When hexagonal BaSnO3 (barium metastannate) [P63/mmc, #194] is calculated with PBE, the calculated band gap is 2.50 eV. In experiments on BaSnO3 (perovskite, Pm-3m), the band gap is 3.1 eV. When D022 NbGa3 (under 15 GPa) is calculated with PBE (remark: without LO-TO splitting), the highest phonon wavenumber at q = 0 (without LO–TO splitting) is 281 1/cm. When orthorhombic ZnSiO3 (zinc metasilicate) [Ibam, #72] (biaxial ε∥ = -2%, (100) plane) is calculated with PBEsol, the lattice parameter a is 9.332 Å, the lattice parameter b is 10.70 Å, the unit-cell parameter c is 5.387 Å, the density is 3.494 g/cm^3, the mean NN distance is 1.690 Å and the d_min(Si–first shell) is 1.628 Å. When unstrained ZnSiO3 (ilmenite, R-3) is measured, the density is 5.253 g/cm³ (X-ray density, powder X-ray diffraction). When cubic Zr4C3N [Pm-3m, #221] is calculated with MACE-MPA-0 (machine-learned potential), the Hill shear modulus is 189.7 GPa, the VRH-averaged elastic modulus E is 460.9 GPa, the C11 is 536.5 GPa, the C12 is 135.6 GPa and the C44 is 182.9 GPa. When rhombohedral TaNb3S8 [R3m, #160] is calculated with GFN1-xTB (tight binding), the mean atomic volume is 16.0 Å3/atom. We ran PBEsol on La2TaNbO8 [P2] (+1% uniaxial strain along [001], other dimensions held) and found that its hole effective mass (harmonic mean over directions) is 1.899 mₑ, its strain energy is 0.820 meV/atom and its tension-positive uniaxial stress is 2.480 GPa. We ran r²SCAN on hexagonal gadolinium trichloride (uniaxial [0001] strain of +1%) and found that its total magnetic moment per atom is 1.75 Bohr magnetons per atom. In experiments on unstrained GdCl3 (P63/m), the saturation moment per atom is 1.75 μB. We ran GFN1-xTB (tight binding) on trigonal GeBi4Te7 [P-3m1, #164] (uniaxial [1-100] strain of -1.5%) (remark: without LO-TO splitting) and found that its highest phonon wavenumber at q = 0 (without LO–TO splitting) is 196 1/cm. We ran PBE on Ga4Sb3P [P-43m] and found that its enthalpy of formation is -0.18 eV per atom. When tetragonal KLaTi2O6 [I-42m, #121] (uniaxial [001] strain of +1%) is calculated with PBEsol, the mean atomic volume is 11.8 Å3/atom. We ran PBEsol on GaB2Sb3 [Cc] and found that its mean atomic volume is 21.0 Å3/atom. We ran PET-OMat-S (machine-learned potential) on In3AlSb4 [R3m] (+3% biaxial strain in the (0001) plane) and found that its mean atomic volume is 36.4 Å3/atom. When tetragonal ZrCrN2 [P4/mmm, #123] (biaxial ε∥ = +1.5%, (001) plane) is calculated with LDA, the calculated band gap is 0.00 eV. We ran r2SCANh+D4+SOC on cubic CaS (calcium monosulfide) [Fm-3m, #225] (at the lattice parameters of CaSe) and found that its calculated Eg (direct) is 4.431 eV. Experiment gives unstrained CaS (Fm-3m) a smallest direct gap of 5.3 eV. We ran LDA on monoclinic CdZnS2 [Cm, #8] (+1% [001] uniaxial strain, lateral dimensions fixed) and found that its hole effective mass (harmonic mean over directions) is 0.326 mₑ, its strain energy is 0.806 meV/atom and its tension-positive uniaxial stress is 1.193 GPa. We ran rVV10 on tetragonal NaLi2CuTiSe4 [P-42m, #111] and found that its calculated band gap is 1.49 eV.